Computed values

formula & space group & method & calculated minimum direct band gap [eV] \\
\hline
Ag2F4Zn & No. 139 & DFT-HSE06 & 3.49 \\
RbZnSb & P63/mmc & DFT-PBE & 0.32 \\
Cl3H2NS2 & No. 1 & r2SCAN+D4 & 2.88 \\
BiCdRbTe3 & No. 63 & DFT-HSE06 & 1.49 \\